{"compound": "CaAuGa", "space_group": "C2/m", "system": "(110) surface, 7.8 Å film", "method": "r2SCAN meta-GGA", "surface energy per unit area [J/m²]": 1.22}